BaTiO3 perovskite with 1 W on Ti sites and 1 barium vacancy per 8 f.u., lowest-energy configuration found, zero stress, space group R3m, pseudocubic axes with a ≤ b ≤ c | DFT-LDA (remark: the same calculation in PBEsol on the r2SCAN+rVV10 structure missed its lab check) | optical permittivity along a: 6.25 | optical permittivity along b: 6.25 | optical permittivity along c: 6.25
perovskite BaZrO3 with 1 Ba replaced by Zn in a supercell of 8 formula units, no residual stress, S.G. P1, a ≤ b ≤ c in the pseudocubic frame | GGA-PBEsol (remark: the same calculation in PBEsol on the r2SCAN+rVV10 structure missed its lab check) | optical permittivity along a: 4.95 | optical permittivity along b: 4.86 | optical permittivity along c: 4.90
8-formula-unit perovskite SrZrO3 cell containing 1 Sc in place of Zr and 1 H on interstitial sites, stress-free P1 cell, most stable ordering found, pseudocubic frame with a ≤ b ≤ c | PBEsol on r2SCAN+rVV10 geometries (remark: this method missed its lab check) | optical permittivity along a: 4.62 | optical permittivity along b: 4.62 | optical permittivity along c: 4.53
anatase TiO2 with 1 La for Ti and 1 interstitial Li in 16 formula units, lowest arrangement found, stress-free, space group P1, the ideal anatase cell's axes a ≤ b | DFT-LDA (remark: the same calculation in PBEsol on the r2SCAN+rVV10 structure missed its lab check) | optical permittivity along a: 6.40 | optical permittivity along b: 6.37 | optical permittivity along c: 5.84
perovskite LaLuO3, (110) film at -2% biaxial strain, space group Pnma, pseudocubic axes a ≤ b | DFT-LDA (remark: the same calculation in PBEsol on the r2SCAN+rVV10 structure missed its lab check) | optical permittivity along a: 4.76 | optical permittivity along b: 4.76 | optical permittivity along c: 4.52
anatase-based superlattice with TiO2 and SnO2 layers parallel to the (001) plane, 2/1 cation monolayers per period, unstressed, I41/amd phase, axes as in the undistorted anatase cell, a ≤ b | DFT-LDA (remark: the same calculation in PBEsol on the r2SCAN+rVV10 structure missed its lab check) | optical permittivity along a: 5.86 | optical permittivity along b: 5.86 | optical permittivity along c: 5.41
perovskite NaTaO3, (111) film at -2% biaxial strain, space group P21/c, pseudocubic axes a ≤ b ≤ c | DFT-LDA (remark: the same calculation in PBEsol on the r2SCAN+rVV10 structure missed its lab check) | optical permittivity along a: 5.30 | optical permittivity along b: 5.29 | optical permittivity along c: 5.29
rutile TiO2 with 2 Ti replaced by In and 2 interstitial hydrogen in a supercell of 8 formula units, lowest-energy configuration found, zero stress, space group Pm, axes of the ideal rutile cell with a ≤ b | DFT-LDA (remark: the same calculation in PBEsol on the r2SCAN+rVV10 structure missed its lab check) | optical permittivity along a: 6.12 | optical permittivity along b: 6.41 | optical permittivity along c: 6.66